DFT results

formula & case & theory & remark & core-level Ir 4f7/2 binding energy (from the Fermi level, calibrated to one measured line) [eV] & core-level Ir 4f7/2 binding-energy shift (relative to the substrate's own line) [eV] \\
\hline
(111) surface of iridium with 25% of its fcc hollows occupied by oxygen in a 2×2 superstructure & surface Ir atom (bonded to 9 Ir, and to C of the adsorbate; 1.2 Å below the adsorbate-free surface's top heavy atom) beside intact adsorbed hexafluoroacetylacetone (enol), 0.98 nm⁻² coverage & PBEsol ΔSCF on r2SCAN+rVV10 geometries & its lab check passed, but had no case like this; a bond of the surface opens & 60.68 & -0.12 \\